- CsNa<sub>2</sub>Bi (space group No. 225): MACE-MPA-0 (machine-learned potential) atomic volume 35 A^3/atom
- ordered Hg<sub>0.8</sub>Zn<sub>0.2</sub>Se<sub>0.8</sub>Te<sub>0.2</sub> (space group No. 44), +1% biaxial strain in the (001) plane: Stillinger-Weber (force field) atomic volume 28 A^3/atom